Computed values

Within derived from HSE06, and from the study of self-trapping (r²SCAN, with the carrier's self-interaction removed), with any spin-orbit correction, Li3AsO4 (Pmn21) is found to have a calculated E_g (incl. any SOC shift) − STH level depth of 4.03 eV.
Within derived from HSE06, and from the study of self-trapping (r²SCAN, with the carrier's self-interaction removed), with any spin-orbit correction, ZrSnO4 (P2/c) is found to have a calculated E_g (incl. any SOC shift) − STH level depth of 3.36 eV.
Within derived from HSE06, and from the study of self-trapping (r²SCAN, with the carrier's self-interaction removed), with any spin-orbit correction, Na2GeO3 (sodium germanate) (#36) is found to have a calculated E_g (incl. any SOC shift) − STH level depth of 2.91 eV.
Within derived from HSE06, and from the study of self-trapping (r²SCAN, with the carrier's self-interaction removed), with any spin-orbit correction, LaYO2(O2) (#8) is found to have a calculated E_g (incl. any SOC shift) − STH level depth of 3.43 eV.
Aurivillius-phase calcium bismuth tantalate (#36) was studied in derived from HSE06, and from the study of self-trapping (r²SCAN, with the carrier's self-interaction removed), with any spin-orbit correction, where its calculated E_g (incl. any SOC shift) − STH level depth equals 2.78 eV.
Pb2SiO6 (#15) was studied in derived from HSE06, and from the study of self-trapping (r²SCAN, with the carrier's self-interaction removed), with any spin-orbit correction, where its calculated E_g (incl. any SOC shift) − STH level depth equals 0.16 eV.
Within derived from HSE06, and from the study of self-trapping (r²SCAN, with the carrier's self-interaction removed), with any spin-orbit correction, beta-gallium oxide (#12) is found to have a calculated E_g (incl. any SOC shift) − STH level depth of 2.34 eV.
WO3 (tungsten trioxide) (#62) was studied in derived from HSE06, and from the study of self-trapping (r²SCAN, with the carrier's self-interaction removed), with any spin-orbit correction, where its calculated E_g (incl. any SOC shift) − STH level depth equals 1.59 eV.